First-principles data

Q: What does DFT (r2SCAN) give for Rb2K2RuO4 [C2/m]?
A: The n-type DOS effective mass is 15 m₀, the effective density of states in the conduction band at 300 K is 1.5e+21 per cm³, the energy distance to the next-lowest conduction band with the same spin orientation is 0.67 eV, the density-of-states mass md* for holes is 19 m₀, the hole effective density of states (Nv) at 300 K is 2.1e+21 per cm³ and the energy separation to the next valence band of the same spin is 0.00 eV.